At the HSE06 hybrid DFT level, O-site N (N_{O}) (site 1 of 3) in monoclinic HfCaGeO₅ (C2/c) (1-in-20 replacement) shows a ΔE_sub of 5.68 eV.

According to r2SCAN meta-GGA, Fe substituting for Pt (next to 8 Nb and 4 Pt) in Nb2Pt3 (C2/m) (1 in 21) has a ΔE_sub of 2.26 eV.

At the DFT-LDA level, a neutral Ga vacancy defect (v_{Ga}) (9-fold site) in tetragonal Ga₃LaMg₄ (P4/mmm) (32 atoms per supercell, pure elements as reference) (remark: doubtful: it includes the strain energy of another functional's geometry) shows a defect formation energy of 1.90 eV.

At the HSE06 hybrid DFT level, a hexagonal Ga₃MnCa₃Ge₂(101̄0) slab (P6̄2m) (slab thickness = 12.0 Å) (remark: doubtful: it includes the strain energy of another functional's geometry) shows a surface energy σ of 0.96 J/m^2.

According to HISS, a tetragonal Co₂SrSb₂(101) slab (I4/mmm) (slab thickness = 4.0 Å) has a calculated band gap of 0.00 eV.

At the DFT-LDA level, Ge-site Li (Li_{Ge}) (site 2 of 4) in monoclinic Sn₃Ge₄S₃Se₄ (Cm) (1-in-12 replacement) shows a calculated energy separation between the highest filled and lowest empty states of 0.000 eV.

According to HSEsol, a neutral O interstitial in Co8Pt (I4/mmm) (27-atom cell) (remark: doubtful: the cells may be in different spin or electronic states, so their differences needn't come from the stated change) has an electronic DOS in a window of about ±0.4 eV centered on the Fermi energy of 0.293 states/eV per atom, a spin polarization near E_F of -35.91 %, a total spin magnetic moment of the cell of 48.45 μB and a maximum site-projected spin moment of 2.200 μB.

At the HSE06 hybrid DFT level, a neutral In vacancy defect (v_{In}) in hexagonal Sn₃In₃Y₁₀ (P6̄2m) (32 atoms per supercell, pure elements as reference) (remark: doubtful: it includes the strain energy of another functional's geometry) shows a defect formation energy of 2.59 eV.